With DFT-r2SCAN, we obtain for the (010) facet of Ta2AsP [#44] (10.1 Å slab) a density of states within about 0.2 eV of the Fermi level of 0.416 states/eV per atom.